DFT results

[DFT (LDA)] beta-cobalt, (111) slab, 8.0 Å thick film: vacuum work function = 5.39 eV; vs observed: Co (fcc, Fm-3m): work function 5 eV
[DFT-r2SCAN] LaO, (110) film, about 10 Å thick, with Nd for the outermost La: vacuum work function = 2.24 eV
[DFT-HSE06] Zr2Ag3 [I4/mmm, No. 139], (110) slab, 7.1 Å thick film: vacuum work function = 3.90 eV
[DFT-r2SCAN] Y3AsS2 [P-3m1, No. 164], (11-20) slab, 7.9 Å thick film: vacuum work function = 2.98 eV
[HISS] AgCu9 [C2/m, No. 12], (010) slab, 5.4 Å thick film (remark: doubtful): vacuum work function = 4.31 eV
[DFT-PBEsol] Sr2MgZn, thin film exposing the (110) face, thickness of about 8 Å, with substitution of the outermost Mg by In: vacuum work function = 3.01 eV
[DFT-r2SCAN] TiTaNbRu3 [P4mm, No. 99], (110) slab, 4.3 Å thick film: vacuum work function = 4.41 eV
[DFT-PBEsol] LaRu2NiGa4 [R-3m, No. 166], (10-10) slab, 6.0 Å thick film: vacuum work function = 3.99 eV